With DD-RSH-CAM, we obtain for Ir on Zn's site in Zn4SeS3 (space group P-43m) (an ordered alloy) a shortest Ir–S bond length, q = +2 of 2.23 Å, an Ir displacement from the ideal lattice site, charge state +2 of 0.14 Å, a shortest Ir–S bond length, q = +1 of 2.29 Å, an Ir displacement from the ideal lattice site, charge state +1 of 0.09 Å, a shortest Ir–S bond length, q = 0 of 2.36 Å and an Ir displacement from the ideal lattice site, charge state 0 of 0.04 Å.